DFT results

r2SCAN meta-GGA run on As2GaIn (space group Amm2), selenium incorporated on the arsenic sublattice (Se_As) (next to 1 As and 5 In), 1-in-24 replacement (remark: doubtful: the cells may differ in a second way, such as a distortion that only some of them made, so their differences needn't come from the stated change) finished: electronic DOS in a window of about ±0.4 eV centered on the Fermi energy = 0.301 states/eV per atom
rSCAN run on SrRhIrGe2 (space group I-4m2) finished: electronic DOS in a window of about ±0.4 eV centered on the Fermi energy = 0.289 states/eV per atom
HSE06 hybrid DFT run on Nb2GaC (space group R-3m), neutral Nb-on-Ga antisite, 28-atom cell finished: electronic DOS in a window of about ±0.4 eV centered on the Fermi energy = 0.326 states/eV per atom
HSEsol run on Ba3LiNb2O9 (space group P-3m1) finished: electronic DOS in a window of about ±0.4 eV centered on the Fermi energy = 0.499 states/eV per atom